[r2SCAN meta-GGA] Sr5Ir2Ga5 [C2/m, no. 12]: electron occupation of the 5d subshell per iridium atom = 8.4, normalized first moment of the occupied Ir 5d projected density of states about EF = -2.44 eV, electron occupation of the 4s subshell per gallium atom = 1.5, normalized first moment of the occupied Ga 4s projected density of states about EF = -6.15 eV, electron occupation of the 4p subshell per gallium atom = 2.5, normalized first moment of the occupied Ga 4p projected density of states about EF = -1.89 eV